Computed values

With HSE06@PBE, we obtain for the (10-10) surface of wurtzite GaSb (space group P63mc) (3.7 Å film) a conduction band minimum below the vacuum level of 3.44 eV. In the lab, GaSb (zinc blende, F-43m) shows an electron affinity of 4.06 eV.
Calculations on the (11-20) surface of ScTlSe2 (space group R-3m) (3.9 Å film) with PBE yield a conduction band minimum below the vacuum level of 3.49 eV.
With r2SCAN, we obtain for the (10-10) surface of wurtzite GaAs (space group P63mc) (3.4 Å film) a conduction band minimum below the vacuum level of 3.39 eV. As measured, GaAs (cubic, F-43m) has an electron affinity of 4.07 eV.
Calculations on the (010) surface of SrCaH4 (space group Pmc21) (13.9 Å film) with LDA yield a conduction band minimum below the vacuum level of 1.42 eV.
With LDA, we obtain for a (110) slab of tin monosulfide (SnS) (space group Pnma) (slab thickness = 7.5 Å) a conduction band minimum below the vacuum level of 4.38 eV. When SnS (Pnma) is measured, the electron affinity is 3.65 eV (single crystal, 300 K, XPS and IPES).
With PBEsol, we obtain for La₃YO₆(112̄0) surface (space group P3m1) (slab thickness = 7.7 Å) a conduction band minimum below the vacuum level of 1.25 eV.
With PBE, we obtain for the (11-20) surface of InGaAsSb (space group R3m) (4.4 Å film) a conduction band minimum below the vacuum level of 3.75 eV.
With r2SCAN, we obtain for In₂NAs(100) surface (space group Pmn2₁) (slab thickness = 5.8 Å) a conduction band minimum below the vacuum level of 4.46 eV.
With WC, we obtain for MgCd₂Te₃(112̄0) surface (space group P3m1) (slab thickness = 9.3 Å) a conduction band minimum below the vacuum level of 3.87 eV.
Calculations on BiSb₃(112̄0) surface (space group R3m) (slab thickness = 8.7 Å) with PBEsol yield a conduction band minimum below the vacuum level of 4.23 eV.
Calculations on an isolated sheet of Bi₂Sb₄Se₆Te₃ (space group C2/m) (2 ML) with PBEsol+D3(BJ) yield a conduction band minimum below the vacuum level of 4.58 eV.
Calculations on diamond cubic silicon(001) surface (4.1 Å film with H-terminated surfaces) with r2SCAN yield a conduction band minimum below the vacuum level of 3.33 eV.
With r2SCAN, we obtain for ordered Hf₀.₅Zr₀.₅O₂(010) surface (space group Pmmn) (slab thickness = 7.2 Å) a conduction band minimum below the vacuum level of 2.17 eV.
With PBEsol, we obtain for the (010) surface of In3PAsSb (space group Cm) (4.4 Å film) a conduction band minimum below the vacuum level of 3.64 eV.
Calculations on the (110) surface of cubic BAs (space group F-43m) (15.3 Å film) with r2SCAN yield a conduction band minimum below the vacuum level of 4.75 eV.
With PBE, we obtain for the (11-20) surface of Ca2SbCl (space group P3m1) (6.9 Å film) a conduction band minimum below the vacuum level of 2.80 eV.